Simulation summary

Q: What does DFT (r2SCAN) give for C interstitial near the nitrided SiO₂/4H-SiC interface on the polar (0001) and (000-1) faces (5.6 Å into the amorphous SiO2 from interface 2, the C face, (000-1), of 4H-SiC against nitrided SiO2, bonded to 2 O + 1 Si at charge +2, bonded to 1 O + 2 Si at charge -2, Fermi level at the VBM of 4H-SiC, against graphite) (remark: one site in one model; includes a wider rearrangement of the stack; not checked against measurements)?
A: The formation energy (q = 0) is 4.31 eV.